Task: estimate the ωB97X-D3(BJ) result for the TS for the gas-phase reaction of SiCl₃(CH₂CH₂CH₃) with Si(O)(OSiH₃)₃ to give SiCl₃(CH₂CHCH₃) and Si(OH)(OSiH₃)₃ (doublet path; second reactant: a molecular model of a non-bridging oxygen, which is an Si-O radical; surface modeled: silica).
Answer: absolute value of the imaginary frequency 176 cm^-1, Hirshfeld fragment charge (first reactant) 0.16 e and net spin population on the first reactant fragment 0.23

Q: What does ωB97X-D3(BJ) give for the gas-phase TS for protolytic formation of SiHCl₂OCH(CH₃)₂ from SiHCl₃ and CH₃CH(CH₃)OH with release of HCl (S = 0 pathway)?
A: The absolute value of the imaginary frequency is 218 cm^-1 and the Hirshfeld fragment charge (first reactant) is -0.26 e.

Q: What does ωB97X-D3(BJ) give for the transition state for formation of Ti(SiHCl₂)I₃ and HI from TiI₄ and SiH₂Cl₂ by homogeneous vapor-phase silylation (S = 0 pathway)?
A: The absolute value of the imaginary frequency is 456 cm^-1, the length of the extra titanium-hydrogen bond connecting the two reaction partners is 2.22 angstrom, the Ti-H MBO (additional reactant–reactant bond) is 0.13, the length of the extra iodine-silicon bond connecting the two reaction partners is 3.12 angstrom, the I-Si MBO (additional reactant–reactant bond) is 0.14 and the Hirshfeld fragment charge (first reactant) is 0.10 e.

Q: What does ωB97X-D3(BJ) give for the MoOCl₄ + SiH₂Cl₂ → MoH(O)Cl₃ + SiHCl₃ ligand-exchange transition state in the gas phase (S = 0 pathway)?
A: The absolute value of the imaginary frequency is 92 cm^-1, the length of the extra molybdenum-silicon bond connecting the two reaction partners is 3.05 angstrom, the Mo-Si MBO (additional reactant–reactant bond) is 0.23 and the Hirshfeld fragment charge (first reactant) is 0.08 e.

Q: What does ωB97X-D3(BJ) give for the gas-phase TS for protolytic formation of Ti(OOH)I₃ from TiI₄ and H₂O₂ with release of HI (S = 0 pathway)?
A: The absolute value of the imaginary frequency is 537 cm^-1, the length of the extra iodine-hydrogen bond connecting the two reaction partners is 2.31 angstrom, the I-H MBO (additional reactant–reactant bond) is 0.23 and the Hirshfeld fragment charge (first reactant) is -0.11 e.

Q: What does ωB97X-D3(BJ) give for the transition state of the gas-phase oxidative addition Ru(CH3)Cp(CO) + NH3 → RuH(CH3)(NH2)Cp(CO) (S = 0 pathway)?
A: The absolute value of the imaginary frequency is 914 cm^-1 and the Hirshfeld fragment charge (first reactant) is 0.14 e.

Q: What does ωB97X-D3(BJ) give for the transition state of the gas-phase protolysis CoCp(CO)2 + HCl → CoCl(CO)2 + CpH (S = 0 pathway)?
A: The absolute value of the imaginary frequency is 755 cm^-1 and the Hirshfeld fragment charge (first reactant) is 0.42 e.

Q: What does ωB97X-D3(BJ) give for the transition state of the gas-phase abstraction Ga(CH3)3 + H → Ga(CH2)(CH3)2 + H2 (doublet path)?
A: The absolute value of the imaginary frequency is 1453 cm^-1, the Hirshfeld fragment charge (first reactant) is 0.03 e and the net spin population on the first reactant fragment is 0.57.

Q: What does ωB97X-D3(BJ) give for the gas-phase TS for protolytic formation of SiHCl₂OCH₃ from SiH₂Cl₂ and CH₃OH with release of H₂ (S = 0 pathway)?
A: The absolute value of the imaginary frequency is 1307 cm^-1, the length of the extra silicon-hydrogen bond connecting the two reaction partners is 1.88 angstrom, the Si-H MBO (additional reactant–reactant bond) is 0.18 and the Hirshfeld fragment charge (first reactant) is -0.17 e.

Q: What does ωB97X-D3(BJ) give for the ZrF₄ + SiH₂Cl₂ → ZrClF₃ + SiH₂ClF ligand-exchange transition state in the gas phase (S = 0 pathway)?
A: The absolute value of the imaginary frequency is 166 cm^-1 and the Hirshfeld fragment charge (first reactant) is -0.02 e.

Task: estimate the ωB97X-D3(BJ) result for the transition structure for the gas-phase addition of CH₃CH₂OH to the CH₂SiH₂CH₂SiH₂ ring to form CH₃CH₂OSiH₂CH₂SiH₂CH₃ (singlet path; second reactant: a molecular model of a carbosilane ring of two Si; surface modeled: a low-k organosilicate).
Answer: absolute value of the imaginary frequency 646 cm^-1 and Hirshfeld fragment charge (first reactant) 0.20 e

Task: estimate the ωB97X-D3(BJ) result for the gas-phase TS for protolytic formation of MoO₂(CH₃O)I from MoO₂I₂ and CH₃OH with release of HI (S = 0 pathway).
Answer: absolute value of the imaginary frequency 764 cm^-1 and Hirshfeld fragment charge (first reactant) -0.04 e